a-HfO2 with a surface OH coverage of 6.7 per nm², reaction O-H* + Hf(MeCp)2Me(OMe) → O-Hf(MeCp)2(OMe)* + CH4 (Hf(MeCp)2Me(OMe) = methoxo(methyl)bis(methylcyclopentadienyl)hafnium) at a full inhibitor layer of ethanol (bound by EtOH + OH* → C2H5O* + H2O; 5.9 per nm²), 1.19 nm² cell
functional: r2SCAN+rVV10
remark: a surface atom is drawn up, over an unknown barrier; an unconfirmed saddle; one patch of a glass that a learned potential made
q_Bader of the reacting O atom at the transition state: -1.30 e
q_Bader of the reacting H atom at the transition state: 0.47 e
q_Bader of the reacting Hf atom at the transition state: 2.38 e
q_Bader of the reacting C atom at the transition state: -0.44 e